Computed values

* initially bare InP(110), after adsorbing 5.4 H per nm², reaction 1/2 H2(g) → H(surface), 1.47 nm² cell: r2SCAN+rVV10 (remark: this method missed its lab check on metals) mean reaction energy (from zero up to this coverage) -0.21 eV, mean reaction energy (from 4.1 per nm² up to this coverage) -0.21 eV
* fluorinated bixbyite In$_2$O$_3$(111) with 3.4 μ-F per nm², after each of 0.6 O per nm² was exchanged for 2 F, reaction O(surface) + F2(g) → 2 F(surface) + 1/2 O2(g), lateral cell area of 1.78 nm²: r2SCAN+rVV10 (remark: not checked against measurements) mean reaction energy (from zero up to this coverage) -4.78 eV
* Cu(100) + 1.0 O/nm² (adsorbed on the bare surface), reaction 1/2 O2(g) → O(surface), lateral cell area of 1.01 nm²: RPBE//r2SCAN+rVV10 (remark: r2SCAN+rVV10 missed its lab check) mean reaction energy (from zero up to this coverage) -1.51 eV
* F-adsorbed Ge(100) (θ = 4.7 F/nm², clean starting surface: p(2×2), buckled dimers), reaction HF(g) → F(surface) + 1/2 H2(g), lateral cell area of 1.28 nm²: r2SCAN+rVV10 (remark: this method missed its lab check on metals) mean reaction energy (from zero up to this coverage) -0.96 eV